Calculated properties

## CaMg4La5 in P4/mmm, (110) slab, 11.1 Å thin film
r2SCAN results
mean distance to the nearest neighbour: 3.394 Å
distance between the film's outermost nuclei: 8.525 Å
shortest distance between two atoms: 3.287 Å

## ordered Mg2.5Cd0.5Ga in Amm2
PET-OMat-S (machine-learned potential) results
remark: doubtful: the cell and its end members may not have kept one structure
energy of mixing from Mg3Ga and Cd3Ga in the Cmcm structure: -17.16 meV/atom

## Ag3MnF7 in Cm, (010) slab, 10.6 Å thin film
HSE06 results
net moment: 0.27 μB/atom

## Cu9ZnGa2 in P4/mmm, neutral Zn monovacancy (V_{Zn}), 48 atoms per supercell
r²SCAN+D3(BJ)-ATM+SOC results
density of states within about 0.4 eV of the Fermi level: 0.283 states/eV per atom